Computed values

HSE06 ΔSCF on r2SCAN+rVV10 geometries gives an N atom (bonded to N and C, and to Si of the surface) of intact adsorbed benzotriazole on dehydrated amorphous SiO$_2$ with strained, exposed Si sites and 1.4 free OH/nm² (at a coverage of 0.69/nm²) (remark: its lab check passed, but had no case like this; one small patch, and a learned potential made the glass; the surface is metastable, as it has a lower form) a N 1s binding energy (referenced to the vacuum level of the adsorbate-free surface, calibrated to one measured line) of 407.73 eV.

DFT-PBEsol gives ZnO [#186] (hexagonal wurtzite, shear plane (11$\bar{2}$2), shear direction [11$\bar{2}$$\bar{3}$], cell otherwise free to deform) (remark: the same calculation in r2SCAN missed its lab check) an ideal shear strength τ$_{max}$ (first peak of true stress vs. strain) of 5.82 GPa.

RPBE//rev-vdW-DF2 predicts that the conversion of adsorbed RuCl4 and adsorbed boron into adsorbed RuCl3 and adsorbed BCl on Ru(0001) (remark: this method puts whole depositions too far uphill) has a reaction energy for separately adsorbed reactants and products of -0.11 eV.

DD-PBE0 gives single hydrogen atom at an oxygen vacancy site in amorphous In-Ga-Zn oxide, cation ratio In:Ga:Zn = 2:1:3 (no. of sampled sites that can trap electrons: 19, Fermi level position: CBM) (remark: a learned potential made the glass; not checked against measurements) a percentage of sites with q = +1 as the lowest-energy charge state of 95 % and a percentage of sites with q = -1 as the lowest-energy charge state of 5 %.

ωB97M-V//PBE0-D3(BJ) predicts that the gas-phase reaction TaCl4(dmp) → TaCl4 + dmp (dmp: 3-dimethylaminopropyl) (remark: not checked against measurements) has a BDE at 298 K of 303.3 kJ mol⁻¹, a Gibbs energy change on reaction at 298 K and 1 bar of 232 kJ mol⁻¹, a Gibbs energy change on reaction at 500 K and 1 bar of 185 kJ mol⁻¹ and a Gibbs energy change on reaction at 700 K and 1 bar of 138 kJ mol⁻¹.

r2SCAN molecular dynamics gives the recoil ejection of SiF from the surface of Si(100)(2×1) with H–Si–Si–H dimers after replacement of H by F to a coverage of 0.8 × 10¹⁴ atoms/cm² (1.18 nm² cell, 0 K, one simulation of a 8.685 eV kick along the outward normal to the whole SiF unit, which is anchored by 3 Si-Si bonds and whose Si sits 1.51 Å below the top atom) a z(8.8 fs) − z(0) for SiF of 0.51 angstrom, a z(19.3 fs) − z(0) for SiF of 1.06 angstrom, a z(31.3 fs) − z(0) for SiF of 1.56 angstrom, a z(44.8 fs) − z(0) for SiF of 2.02 angstrom, a z(61.3 fs) − z(0) for SiF of 2.52 angstrom and a z(80.8 fs) − z(0) for SiF of 3.02 angstrom.

optB86b-vdW gives 5L-WS$_2$ in the AbA-BcB-AbA-BcB-AbA configuration (stacking notation starts at the bottom, capitals mark anions) (remark: not checked against measurements) a mean on-site electrostatic potential of layer 2 with respect to that of layer 1 (layers labeled from the bottom) of -48.8 mV, a mean on-site electrostatic potential of layer 3 with respect to that of layer 2 (layers labeled from the bottom) of 56.4 mV, a mean on-site electrostatic potential of layer 4 with respect to that of layer 3 (layers labeled from the bottom) of -56.4 mV and a mean on-site electrostatic potential of layer 5 with respect to that of layer 4 (layers labeled from the bottom) of 48.8 mV.

RPBE-D3//r2SCAN+rVV10 gives SiH2(NEt2)2 adsorbed on amorphous Al2O3 with 7.2 OH per nm² (adsorbed as the whole molecule, 0.45 per square nanometre) (remark: not checked against measurements; one small patch, and a learned potential made the glass; the surface is metastable, as it has a lower form) an adsorption energy, negative when adsorption is favourable of -1.29 eV.